HISS run on F_O in amorphous In-Ga-Zn-O (In:Ga:Zn = 2:1:3), at an O site originally bonded to In at 2.05 Å, Zn at 2.16 Å, In at 2.28 Å, In at 2.29 Å, Fermi level at the conduction band minimum, against ½F2 and ½O2 (remark: a learned potential made the glass; not checked against measurements; one site in one model) finished: formation energy (charge +1) = -1.12 eV
r²SCAN+rVV10//rev-vdW-DF2 run on Ru(CO)/Ru(101̄1) adsorption system (remark: the same calculation in rev-vdW-DF2 missed its lab check) finished: formation energy (against Ru(s), CH4(g), H2O(g) and H2(g)) = 1.58 eV
DFT-r2SCAN run on self-trapped holes (peroxide, charge state +2) in amorphous In-Ga-O (In:Ga = 3:1), in a few-Å radius around an O site at the VB edge (original nearest neighbors Ga 2.03 Å, In 2.08 Å, In 2.08 Å), E_F at the CB edge, perfect film as reference (remark: a learned potential made the glass; not checked against measurements, and a related check on crystals missed; one site in one model) finished: formation energy (charge +2) = 2.18 eV
RPBE//rev-vdW-DF2 run on surface-bound SiHN(CH₃)₂ on silicon-terminated NiSi₂(111) (remark: the same calculation in rev-vdW-DF2 missed its lab check) finished: formation energy (against CH4(g), NH3(g), SiH4(g) and H2(g)) = 2.13 eV
optB88-vdW//rev-vdW-DF2 run on CCCC/Ir(111) adsorption system (remark: the same calculation in rev-vdW-DF2 missed its lab check) finished: formation energy (against CH4(g) and H2(g)) = 7.46 eV
DFT-r2SCAN run on N_O in amorphous In-Ga-Zn-O (In:Ga:Zn = 2:2:1), O site originally coordinated by Ga (1.83 Å), Zn (1.99 Å) and In (2.18 Å), E_F at the CBM, referenced to ½N₂ and ½O₂ (remark: a learned potential made the glass; not checked against measurements, and a related check on crystals missed; one site in one model) finished: formation energy (charge +1) = 5.58 eV, formation energy (charge -1) = 4.35 eV
DFT-r2SCAN run on missing O atom near the interface of amorphous SiO₂ with amorphous InGaZnO₄, atomistic model 2, 2.3 Å from interface 1 in a-InGaZnO₄, coordinated by 1 Ga, 1 In and 1 Zn, E_F at the a-InGaZnO₄ VBM, chemical potential referenced to O₂ molecules (remark: one site in one model; not checked against measurements) finished: formation energy (charge +1) = 3.00 eV
optB88-vdW//rev-vdW-DF2 run on CCHCHCCCHO adsorbed on Mo(111) (remark: the same calculation in rev-vdW-DF2 missed its lab check) finished: formation energy (against CH4(g), H2O(g) and H2(g)) = 5.05 eV
DD-PBE0 run on F_i in a-In-Ga-Zn-O (In:Ga:Zn = 4:1:1), fluoride site at q = -1, F–In bond lengths 2.11 and 2.18 Å, Fermi level at the CBM, referenced to ½F₂ (remark: a learned potential made the glass; not checked against measurements; one site in one model) finished: formation energy (charge -1) = -3.55 eV
r²SCAN+rVV10//rev-vdW-DF2 run on SiClN(C(CH3)(NCH(CH3)2))(CH(CH3)2) adsorbed on Co/Si-terminated CoSi(100) (remark: the same calculation in rev-vdW-DF2 missed its lab check; the slab's lower magnetic state isn't used) finished: formation energy (against CH4(g), NH3(g), SiH4(g), HCl(g) and H2(g)) = 4.14 eV
DFT-r2SCAN run on an interstitial N2 molecule in amorphous In-Ga-Zn oxide (In:Ga:Zn = 3:1:1), at a site beside a void where it rests at charge 0 as an N2 molecule, with N bonded to no metal, and N bonded to no metal, Fermi level at the conduction band minimum, against N2 gas (remark: a learned potential made the glass; not checked against measurements; without dispersion; one site in one model) finished: formation energy (charge 0) = 0.71 eV
r²SCAN+rVV10//rev-vdW-DF2 run on dmap adsorbed on Ni/Si-terminated NiSi(111) precovered with 10.4 O per nm², 1.16 nm² cell, dmap: 1-dimethylamino-2-propoxide (remark: the same calculation in rev-vdW-DF2 missed its lab check on clean surfaces; the surface itself rearranges; the layer rearranges into a lower form than its reference; the layer has a lower arrangement that the search missed; the search may have missed a lower arrangement of the layer; may include a further rebuilding of the surface) finished: formation energy (against CH4(g), H2O(g), NH3(g) and H2(g)) = 1.96 eV, change in adsorption energy from the clean surface (positive if weaker) = -0.74 eV
optB88-vdW//rev-vdW-DF2 run on HCO adsorbed on Al-terminated θ-CuAl2(001) (remark: the same calculation in rev-vdW-DF2 missed its lab check) finished: formation energy (against CH4(g), H2O(g) and H2(g)) = 0.39 eV
DFT-HSE06 run on F_i in a-In-Ga-Zn-O (In:Ga:Zn = 1:3:2), fluoride site at q = -1, bond lengths F–Zn 2.07 and 2.11 Å, F–In 2.16 Å, E_F at the CBM, relative to ½F₂ (remark: a learned potential made the glass; not checked against measurements; one site in one model) finished: formation energy (charge -1) = -3.35 eV
HSE06 (relaxed in HSE06) run on one added water molecule (whole or as two hydroxyls) in amorphous In-Ga-Zn oxide (In:Ga:Zn = 1:1:2), at a site beside a void where it rests at charge 0 as two hydroxyls, with O bonded to Ga at 1.86 Å, In at 2.21 Å, and O bonded to Zn at 1.96 Å, Zn at 2.11 Å, In at 2.22 Å, Fermi level at the conduction band minimum, against water vapour (remark: a learned potential made the glass; not checked against measurements, and a related check on crystals missed; without dispersion; one site in one model) finished: formation energy (charge 0) = -0.91 eV
DFT-HSE06 run on an interstitial N2 molecule in amorphous In-Zn oxide (In:Zn = 1:1), mean over sites beside voids, Fermi level at the conduction band minimum, against N2 gas (remark: a learned potential made the glass; not checked against measurements; without dispersion) finished: formation energy (charge 0) = 1.77 eV
RPBE//rev-vdW-DF2 run on atomic Si adsorbed on Si-terminated CoSi2(111) (remark: the same calculation in rev-vdW-DF2 missed its lab check) finished: formation energy (against SiH4(g) and H2(g)) = -0.16 eV
DD-PBE0 run on a-InGaZnO₄ + 1 H2O (incorporated molecularly or as 2 OH), at a site beside a void where it rests at charge 0 as two hydroxyls, with O bonded to Zn at 2.01 Å, Zn at 2.06 Å, In at 2.20 Å, and O bonded to Ga at 2.02 Å, In at 2.12 Å, Fermi level at the conduction band minimum, against water vapour (remark: a learned potential made the glass; not checked against measurements, and a related check on crystals missed; without dispersion; one site in one model) finished: formation energy (charge 0) = -0.82 eV
DFT-r2SCAN run on O vacancy close to the interface of polar 4H-SiC surfaces with nitrided SiO₂, 5.4 Å into the amorphous SiO2 from interface 2, the C face, (000-1), of 4H-SiC against nitrided SiO2, at a site bonded to 2 Si, Fermi level at the VBM of 4H-SiC, against O2 molecules (remark: one site in one model; not checked against measurements) finished: formation energy (charge 0) = 5.94 eV
optB88-vdW//rev-vdW-DF2 run on Cu(cod) adsorbed on Cu(111), cod: 1,5-cyclooctadiene (remark: the same calculation in rev-vdW-DF2 missed its lab check) finished: formation energy (against Cu(s), CH4(g) and H2(g)) = 7.27 eV
HISS run on O vacancy near the amorphous Al₂O₃/amorphous In₃GaZn₂O₈ interface, 3.2 Å deep in a-Al₂O₃ from interface 1, bonded to 3 Al, for E_F at the valence band edge of a-In₃GaZn₂O₈ and O₂ molecules as the reservoir (remark: one site in one model; not checked against measurements) finished: formation energy (charge +1) = 2.63 eV, formation energy (charge 0) = 5.95 eV
DFT-HSE06 run on one added water molecule (whole or as two hydroxyls) in amorphous In-Ga-Zn oxide (In:Ga:Zn = 5:1:3), at a site beside a void where it rests at charge 0 as two hydroxyls, with O bonded to Zn at 2.03 Å, In at 2.22 Å, In at 2.31 Å, and O bonded to In at 2.13 Å, In at 2.16 Å, In at 2.43 Å, Fermi level at the conduction band minimum, against water vapour (remark: a learned potential made the glass; not checked against measurements, and a related check on crystals missed; without dispersion; one site in one model) finished: formation energy (charge 0) = -1.29 eV
RPBE//rev-vdW-DF2 run on Ir(CH3C(O)CHC(CH2)O) adsorbed on Si-terminated IrSi(011) (axes b < a < c) (remark: the same calculation in rev-vdW-DF2 missed its lab check) finished: formation energy (against Ir(s), CH4(g), H2O(g) and H2(g)) = 6.84 eV
optB88-vdW//rev-vdW-DF2 run on CHCHCHCHCHCH adsorbed on Ni(111) (remark: the same calculation in rev-vdW-DF2 missed its lab check) finished: formation energy (against CH4(g) and H2(g)) = 5.63 eV